Calculated properties

* intermediate in the aqueous cleavage of the Si-H bond of SiH2(SiH3)-H (a cluster model of silicon) by water (helped by NH3), 3 further explicit waters, etchant at 1 mol/L, associative path; at this point: adduct: B3LYP-D4/C-PCM silicon–hydrogen separation along the bond to the leaving group 1.498 angstrom, internuclear separation R(Si–O) of the new bond 1.948 angstrom, ∠(new ligand–central atom–leaving group) 88 degrees
* the gas-phase ligand exchange SiHBr3 + SiH4 → SiH2Br2 + SiH3Br: ωB97X-D3(BJ) new Si–H bond length in the first product 1.47 angstrom, MBO(Si–H) for the new bond in the first product 0.95, Hirshfeld atomic charge of silicon in product 1 0.30 e, Si-Br bond length in the second product (bond formed by the reaction) 2.21 angstrom, Mayer's bond order for the new silicon-bromine bond in the second-listed product 1.13, q_Hirshfeld(Si) in product 2 0.31 e
* activated complex through which SiHCl3 oxidatively adds to NiCl2 in the gas phase to yield NiH(SiCl3)Cl2, via the spin-triplet route: ωB97X-D3(BJ) d(Si–H) of the breaking bond 3.27 angstrom, Mayer bond order of the scissile silicon–hydrogen bond 0.00, length of the developing nickel–silicon bond 2.79 angstrom, Mayer bond order between the bond-forming Ni and Si atoms 0.24, length of the developing nickel–hydrogen bond 1.40 angstrom, Mayer bond order between the bond-forming Ni and H atoms 0.81
* insertion channel of the gas-phase SiHCl + SiH2I2 reaction leading to SiH2ClSiHI2: ωB97X-D3(BJ) internuclear separation of the reacting Si–H bond in the first reactant 1.48 angstrom, Si–H Mayer bond order in the first reactant (reacting bond) 0.94, Hirshfeld charge of Si in the first reactant 0.24 e
* second transition state in the aqueous oxidation of the Si-H bond of Si-H at a corner of a ten-atom cage cut from silicon and capped with H, as on a (111) face (a cluster model of silicon) by H2O2 with NH3, 3 further explicit waters, etchant at 1 mol/L, its parts already together, multistep oxidation; at this point: H-O forms, Si-H breaks, O-O breaks and H transfer: B3LYP-D4/C-PCM silicon–hydrogen separation along the bond to the leaving group 1.588 angstrom, magnitude of the imaginary wavenumber 658 cm^-1
* the intermediate in the aqueous cleavage of the Si-H bond of SiH2(SiH3)-H (a cluster model of silicon) by NH2O⁻, 3 further explicit waters, etchant at 1 mol/L, associative path; at this point: adduct: B3LYP-D4/C-PCM silicon–hydrogen separation along the bond to the leaving group 1.564 angstrom, internuclear separation R(Si–O) of the new bond 1.948 angstrom, ∠(new ligand–central atom–leaving group) 176 degrees
* pre-reactive complex in the gas-phase insertion reaction of SiH2Cl2 with GeH2 to give GeH3SiHCl2, singlet state: ωB97X-D3(BJ) Si-H bond length (bond that breaks during the reaction) 1.47 angstrom, Mayer bond order of the Si–H bond broken in the reaction 0.95, distance between the Si and Ge atoms that become bonded in the reaction 3.41 angstrom, MBO of the Si–Ge bond that forms in the reaction 0.09, distance between the Ge and H atoms that become bonded in the reaction 3.42 angstrom, MBO of the Ge–H bond that forms in the reaction 0.00
* first transition state in the aqueous cleavage of the Si-H bond of Si(OH)3-H by acid hydrolysis with H3O⁺, 3 further explicit waters, etchant at 1 mol/L, associative path; at this point: Si-O forms and H transfer: B3LYP-D4/C-PCM silicon–hydrogen separation along the bond to the leaving group 1.461 angstrom, magnitude of the imaginary wavenumber 413 cm^-1, r(Si–O, forming) 2.696 angstrom, attack angle relative to the bond to the leaving group 73 degrees